Task: estimate the LDA result for MnCoP (P-62m) (remark: doubtful: the average over energy may be far from the value at the Fermi level itself, and can even change the other way).
Answer: mean density of states in a window of roughly ±0.4 eV centred on EF 0.804 states/eV per atom and degree of spin polarisation around EF -18.20 %

Q: What does rSCAN give for Zr on the Hf site (Zr_Hf) in HfVSi (No. 129) (25% Zr)?
A: The mean density of states in a window of roughly ±0.4 eV centred on EF is 0.458 states/eV per atom.

Task: estimate the revPBE result for a neutral vacancy on the Y sublattice (V_Y) in YAuCu4 (No. 216) (24-atom cell).
Answer: mean density of states in a window of roughly ±0.4 eV centred on EF 0.470 states/eV per atom

Task: estimate the PBE result for Al substituting for Ga in Nb2GaC MAX phase (P63/mmc) (12.5% Al).
Answer: mean density of states in a window of roughly ±0.4 eV centred on EF 0.403 states/eV per atom

Task: estimate the PBEsol result for VW (No. 65) (remark: doubtful).
Answer: mean density of states in a window of roughly ±0.4 eV centred on EF 0.831 states/eV per atom

Q: What does BLYP give for TaSiC2 (No. 156) (remark: doubtful)?
A: The mean density of states in a window of roughly ±0.4 eV centred on EF is 0.192 states/eV per atom.

Q: What does optB88-vdW give for As substituting for Se in TaSe2 (P63/mmc) (1 in 16)?
A: The mean density of states in a window of roughly ±0.4 eV centred on EF is 0.664 states/eV per atom.

Task: estimate the PBE result for GaAlPSb (No. 160).
Answer: mean density of states in a window of roughly ±0.4 eV centred on EF 0.050 states/eV per atom

Q: What does rev-vdW-DF2 give for pyrite-type RhSe2?
A: The mean density of states in a window of roughly ±0.4 eV centred on EF is 0.668 states/eV per atom.

Q: What does PBE+D3(BJ) give for the neutral O interstitial (O_i) in NbW2MoSe8 (No. 25) (24-atom cell)?
A: The mean density of states in a window of roughly ±0.4 eV centred on EF is 0.088 states/eV per atom.

Q: What does LDA give for ZrCu5 (No. 216)?
A: The mean density of states in a window of roughly ±0.4 eV centred on EF is 0.463 states/eV per atom.

Q: What does PBEsol give for HfZrCu2Si4 (No. 99) (remark: doubtful)?
A: The mean density of states in a window of roughly ±0.4 eV centred on EF is 0.343 states/eV per atom.

Task: estimate the revPBE result for TaNbAl6 (C2/m).
Answer: mean density of states in a window of roughly ±0.4 eV centred on EF 0.165 states/eV per atom

Q: What does PBEsol give for Si4Ge2CSn (No. 6)?
A: The mean density of states in a window of roughly ±0.4 eV centred on EF is 0.155 states/eV per atom.

Q: What does AM05 give for MgZn2-type ZrRe2?
A: The mean density of states in a window of roughly ±0.4 eV centred on EF is 0.948 states/eV per atom.

Q: What does r2SCAN give for the neutral H interstitial (H_i) in Cr3Si-type Nb3Pt (32-atom cell)?
A: The mean density of states in a window of roughly ±0.4 eV centred on EF is 0.925 states/eV per atom.

Q: What does r2SCAN give for Zn substituting for Li (next to 6 Li, 4 Sc and 2 Ta) in Li2ScTa (Pmm2) (25% Zn)?
A: The mean density of states in a window of roughly ±0.4 eV centred on EF is 0.634 states/eV per atom.

Q: What does SCAN give for O on the N site (O_N) (site 3 of 4) in Zr3NbN4 (No. 139) (12.5% O)?
A: The mean density of states in a window of roughly ±0.4 eV centred on EF is 0.388 states/eV per atom.

Q: What does PBE give for Si4GeSn3 (No. 160)?
A: The mean density of states in a window of roughly ±0.4 eV centred on EF is 0.144 states/eV per atom.

Task: estimate the LDA result for Nb3As3I2Br (Cm).
Answer: mean density of states in a window of roughly ±0.4 eV centred on EF 0.583 states/eV per atom

Task: estimate the AM05 result for Cd substituting for Ag (site 2 of 2) in 4H-Ag (P63/mmc) (1 in 36) (remark: doubtful).
Answer: mean density of states in a window of roughly ±0.4 eV centred on EF 0.243 states/eV per atom

Task: estimate the PBEsol result for Si3Ge2Sn (No. 156).
Answer: mean density of states in a window of roughly ±0.4 eV centred on EF 0.109 states/eV per atom

Q: What does PBE give for a neutral vacancy on the Cu sublattice (V_Cu) in marcasite-type CuSe2 (24-atom cell)?
A: The mean density of states in a window of roughly ±0.4 eV centred on EF is 0.492 states/eV per atom.

Task: estimate the PBE result for InSc5N5Sb (No. 156) (remark: doubtful).
Answer: mean density of states in a window of roughly ±0.4 eV centred on EF 0.192 states/eV per atom

Task: estimate the PW91 result for rutile CrO2 (No. 136).
Answer: mean density of states in a window of roughly ±0.4 eV centred on EF 0.281 states/eV per atom, degree of spin polarisation around EF 99.51 % and maximum atom-resolved spin moment 2.034 Bohr magnetons

Task: estimate the PBEsol result for Bi on the Sn site (Bi_Sn) in Sn2CSi (No. 115) (1 in 16).
Answer: mean density of states in a window of roughly ±0.4 eV centred on EF 0.179 states/eV per atom

Q: What does r²SCAN+rVV10 give for Cu substituting for Pt in Pt2Ga3 (P-3m1) (1 in 12) (remark: doubtful)?
A: The mean density of states in a window of roughly ±0.4 eV centred on EF is 0.218 states/eV per atom.

Task: estimate the PBEsol result for neutral Ca on the Mg site (Ca_Mg) (12-fold site) in CaMg2 (No. 194) (36-atom cell).
Answer: mean density of states in a window of roughly ±0.4 eV centred on EF 0.692 states/eV per atom

Task: estimate the r2SCAN result for Al substituting for Si (site 1 of 4) in ZrTi3Si4 (Pm) (6.25% Al).
Answer: mean density of states in a window of roughly ±0.4 eV centred on EF 0.366 states/eV per atom

Q: What does PBE give for Ti substituting for V in VMoB4 (Pmmm) (1 in 4)?
A: The mean density of states in a window of roughly ±0.4 eV centred on EF is 0.424 states/eV per atom.

Q: What does PBEsol+D3(BJ) give for Cl on the O site (Cl_O) in CuO (No. 131) (1 in 16)?
A: The mean density of states in a window of roughly ±0.4 eV centred on EF is 0.553 states/eV per atom.

Task: estimate the TPSS result for Zr on the Nb site (Zr_Nb) (8-fold site) in Nb2W2Mo (No. 8) (10% Zr).
Answer: mean density of states in a window of roughly ±0.4 eV centred on EF 0.588 states/eV per atom